Computed values

Q: What does RPBE give for a near-interface As dangling bond back-bonded to one Al, one Ga and one In in Al2O3/As-terminated In0.5Ga0.5As(001) (1.1 Å into the In0.5Ga0.5As from interface 1, the upper As-terminated (001) face of In0.5Ga0.5As against Al2O3, total charge 0, reaction: As-H + H2O → As-OH + H2) (remark: one path at one site in one model; an end point may not be fully relaxed; may include a change elsewhere in the stack; more than one step, with one saddle converged; the path dips below its end; not checked against measurements)?
A: The reverse reaction barrier is 0.49 eV.

Q: What does r2SCAN meta-GGA give for a Ga dangling bond (backed by three N) near the interface of SiO2 on the polar faces of Al0.25Ga0.75N (0.6 Å into the Al0.25Ga0.75N from interface 1, the metal face, (0001), of Al0.25Ga0.75N against SiO2, total charge 0, reaction: Ga• + H2O → Ga-OH + H) (remark: one path at one site in one model; the released atom ends up bonded, not free; more than one step, with one saddle converged; the products have a lower arrangement; not checked against measurements)?
A: The reverse reaction barrier is 0.03 eV.

Q: What does HSE06-D3(BJ)//r²SCAN+rVV10 with a CCSD(T) cluster correction give for the etch step (*O)SiF3 + HCl(g) + H2O(g) → *OH + H2O(g) + SiClF3(g) (HCl breaking the last Si-O back bond, with H2O as the proton's relay; once the site has reacted with 2 HF) on (101) surface of α-cristobalite SiO2 with a single-silanol density of 4.9 nm⁻² (1.63 nm² supercell) (remark: r2SCAN+rVV10 missed its lab check on barriers; a higher saddle may lie on the way; the saddle covers only a later part of the step; the saddle covers only part of the step; the saddle may be that of another motion)?
A: The backward barrier from the surface-bound products is 0.48 eV.

Task: estimate the HSE06+D3(BJ) result for an O vacancy in the near-interface region of amorphous SiO2 on a single MoS2 layer (3.2 Å into the amorphous SiO2 from interface 1, total charge 0, reaction: Si-Si + H2O → Si-OH + H-Si) (remark: one path at one site in one model; an end point may not be fully relaxed; may include a change elsewhere in the stack; not checked against measurements).
Answer: reverse reaction barrier 2.43 eV

Q: What does r²SCAN+rVV10 give for the etch step *HfCl + HCl(g) → *HfCl-Cl + H (on 1 O), where Cl is shared with Hf (HCl splitting its H-Cl bond; once the site has reacted with 1 HCl) on m-HfO2(-111), clean surface (surface unit cell of 1.31 nm²) (remark: not checked against measurements; a higher saddle may lie on the way; a lower path may exist; other bonds change too; the product isn't quite the equation's; the saddle covers only a later part of the step; the saddle covers only part of the step)?
A: The activation energy of the reverse reaction is 0.29 eV.

Task: estimate the rev-vdW-DF2//r²SCAN+rVV10 result for the reaction H2O(g) → OH* + H* (dissociative adsorption) at two neighbouring top atoms (bare C and bare C) on (111) surface of diamond covered with hydrogen except at the reaction site (surface cell area 0.88 nm²) (remark: r2SCAN+rVV10 missed its lab check on barriers; a spin crossing wasn't calculated).
Answer: activation energy of the reverse reaction 3.38 eV

Task: estimate the r²SCAN+rVV10 result for the etch step Cl(g) → Cl (on its neighbour Si), with none of the surface's bonds parted (the first reaction of Cl• near the Ge-Si back bond of (*Si)2(*SiCl)GeCl) on Si0.5Ge0.5(100) (2×1) reconstruction with one Cl on each atom of the dimers (near the site: one Si atom starts bonded to Si at 2.35, Ge at 2.38, Ge at 2.40, Ge at 2.40 Å, 1.22 nm² cell) (remark: this method missed its lab check on barriers; another bond may react more easily; its electronic state is in doubt; one random arrangement of the alloy; semilocal DFT tends to lower or remove radicals' barriers; the etchant has already bound at the start; the saddle covers only part of the step; the saddle may be that of another motion).
Answer: activation energy of the reverse reaction 0.26 eV

Task: estimate the RPBE result for a Ga dangling bond (backed by three As) near the interface of HfO2 on GaAs(110) (1.0 Å into the GaAs from interface 2, the lower (110) face of GaAs against HfO2, total charge 0, reaction: Ga• + H2O → Ga-OH + H) (remark: one path at one site in one model; the released atom ends up bonded, not free; not checked against measurements).
Answer: reverse reaction barrier 0.57 eV

Q: What does rev-vdW-DF2//r²SCAN+rVV10 give for the reaction SnH3* + H* → SnH2* + H2(g) (elimination from an adsorbed fragment; the group's H leaves with the other site's H) at the two atoms of one dimer (Si-SnH3 and Si-H) on otherwise H-covered Si(001)-2×1 (2.36 nm² cell) (remark: not checked against measurements; a state may be no true minimum; its electronic state is in doubt; the path's product lies well above the lowest)?
A: The backward activation energy from the adsorbed product complex is -0.02 eV.

Q: What does RPBE give for an O vacancy close to the o-HfO2(100)/a-SiO2 heterointerface (5.8 Å into the orthorhombic HfO2 from interface 1, total charge 0, reaction: among the atoms of the O vacancy + H2, a step that breaks Hf-H and forms Hf-H and Hf-H) (remark: one path at one site in one model; a more direct path may be much lower; a doubtful saddle; no saddle lies above both ends; not checked against measurements)?
A: The reverse reaction barrier is 0.74 eV.

Task: estimate the HISS result for a V_O defect in the vicinity of the interface between a-Al2O3 and the (11-20) surface of ZnO (5.3 Å into the amorphous Al2O3 from interface 1, total charge +2, reaction: H in the O vacancy + H on a nearby anion → the vacancy + H2) (remark: one path at one site in one model; not checked against measurements).
Answer: reverse reaction barrier 0.97 eV

Task: estimate the r²SCAN+rVV10 result for the reaction WF6 → WF5* + F* (dissociative adsorption) on pristine GaN(10-10) surface (surface cell area 0.99 nm²) (remark: this method missed its lab check on barriers; a higher saddle may lie on the way; the saddle covers only a later part of the step; the saddle covers only part of the step).
Answer: activation energy of the reverse reaction 0.05 eV

Task: estimate the HISS result for a Si dangling bond (backed by three Si) near the interface of Al2O3 on Si(001) (0.9 Å into the Si from interface 1, the upper (001) face of Si against Al2O3, total charge -1, reaction: Si-H + H in a bond of the channel → bare Si + H2) (remark: one path at one site in one model; the atom ends bonded to another, not bare; the bonds that change differ from those named; the products have a lower arrangement; the same calculation in HSE06 missed its lab check).
Answer: reverse reaction barrier 1.29 eV and energy of reaction (final minus initial state) 1.03 eV

Task: estimate the r²SCAN+rVV10 result for an O vacancy near the interface of SiO2 on the polar faces of 4H-SiC (2.6 Å into the amorphous SiO2 from interface 2, the C face, (000-1), of 4H-SiC against SiO2, total charge 0, reaction: Si-Si + H2O → Si-OH + H-Si) (remark: one path at one site in one model; the top is that of the reactants' approach, before the bond breaks; the bond breaks after this top; not checked against measurements).
Answer: reverse reaction barrier 2.81 eV

Task: estimate the HSE06-D3(BJ)//r²SCAN+rVV10 result for the etch step (*Ge)Ge(OH)3 + H2O(g) → *GeH + Ge(OH)4(g) (H2O breaking the last Ge-Ge back bond; once the site has reacted with 2 H2O) on dimerized Ge(100)-(2×1) with one terminal Ge-H bond per dimer atom (1.28 nm² supercell) (remark: r2SCAN+rVV10 missed its lab check on barriers; may include the relief of strain in an etched pit).
Answer: backward barrier from the surface-bound products 1.40 eV

Q: What does HISS give for a near-interface Al-O bond (regular, non-defective) in the Al2O3/Ge(001) stack (0.9 Å into the amorphous Al2O3 from interface 1, the upper (001) face of Ge against Al2O3, total charge 0, reaction: Al-O + H2O → Al-OH + H-O) (remark: one path at one site in one model; an end point may not be fully relaxed; the end is hardly a minimum; the climb out of an intermediate well exceeds this barrier; more than one step, with one saddle converged; not checked against measurements)?
A: The reverse reaction barrier is 0.01 eV.

Task: estimate the HSE06 hybrid DFT result for oxygen vacancy (V_O) in the vicinity of the HfO2/GaN(0001) interface (0.8 Å into the amorphous HfO2 from interface 1, the Ga face, (0001), of GaN against HfO2, total charge +2, reaction: H in the O vacancy + H on a nearby anion → the vacancy + H2) (remark: one path at one site in one model; may include a change elsewhere in the stack; not checked against measurements).
Answer: reverse reaction barrier 0.30 eV

Task: estimate the r²SCAN+rVV10 result for the reaction Mg(C5H5)2(g) → MgC5H5* + C5H5* (dissociative adsorption; MgC5H5 goes to the N atom and C5H5 to the In atom) at two bonded surface atoms (bare In and bare N) on unpassivated clean InN(10-10) surface (surface cell area 1.61 nm²) (remark: this method missed its lab check on barriers; a higher saddle may lie on the way; the saddle covers only a later part of the step; the saddle covers only part of the step; the saddle may be that of another motion).
Answer: activation energy of the reverse reaction starting from an intermediate 0.11 eV

Task: estimate the r²SCAN+rVV10 result for germanium dangling bond with two Ge neighbors and one O neighbor, near the interface between Ge(001) and SiO2 (0.6 Å into the Ge from interface 1, total charge 0, reaction: Ge• + NH3 → Ge-NH2 + H) (remark: one path at one site in one model; the bonds that change differ from those named; the released atom ends up bonded, not free; not checked against measurements).
Answer: reverse reaction barrier 0.36 eV

Task: estimate the r2SCAN meta-GGA result for a vacant O site near the interface of SiO2 on both polar faces of GaN (6.1 Å into the amorphous SiO2 from interface 1, the Ga face, (0001), of GaN against SiO2, total charge 0, reaction: Si-Si + a free H atom → Si• + H-Si, or a bridge of H) (remark: one path at one site in one model; a doubtful saddle; no saddle lies above both ends; not checked against measurements).
Answer: reverse reaction barrier 1.97 eV

Task: estimate the r2SCAN meta-GGA result for a dangling bond of O3≡Si• type near the SiO2/Si0.5Ge0.5(001) interface (Si0.5Ge0.5 strained to Si) (3.6 Å into the amorphous SiO2 from interface 2, total charge 0, reaction: Si-H + H′2 → Si-H′ + HH′) (remark: one path at one site in one model; an end point may not be fully relaxed; the path dips below its end; the same calculation in HSE06 missed its lab check).
Answer: reverse reaction barrier 2.56 eV and energy of reaction (final minus initial state) -0.22 eV

Q: What does HSE06-D3(BJ)//r²SCAN+rVV10 with a ωB97M-V cluster correction give for the etch step (*N)2(*NH)Si(OH) + HF(g) + H2O(g) → (*N)(*NH)SiF(OH) + *NH + H2O(g) (HF breaking the Si-N back bond (to *N), with H2O as the proton's relay) on β-Si3N4(0001) (OH: 6.0 nm⁻², NH: 6.0 nm⁻²) (1.50 nm² supercell) (remark: r2SCAN+rVV10 missed its lab check on barriers; a higher saddle may lie on the way; the saddle covers only a later part of the step; the saddle covers only part of the step; the surface is metastable, as it has a lower form)?
A: The backward barrier from the surface-bound products is 0.74 eV.

Task: estimate the HSE06 hybrid DFT result for an unsaturated bond on a Ge atom bonded to three other Ge atoms, close to the interface of GeO2 on Ge(001) (1.5 Å into the Ge from interface 2, total charge 0, reaction: Ge-H + H2O → Ge-OH + H2) (remark: one path at one site in one model; the products have a lower arrangement; not checked against measurements).
Answer: reverse reaction barrier 1.51 eV and energy of reaction (final minus initial state) 0.42 eV

Q: What does rev-vdW-DF2//r²SCAN+rVV10 give for the reaction NH2* + H* → NH* + H2(g) (elimination from an adsorbed fragment; the group's H leaves with the other site's H) at two bonded surface atoms (Al-NH2 and N-H) on otherwise bare AlN(10-10) (surface cell area 1.23 nm²) (remark: not checked against measurements; a structure isn't fully relaxed; other bonds change too; the path's product lies well above the lowest; the surface rearranged as it relaxed)?
A: The backward barrier from the adsorbed products is 0.82 eV.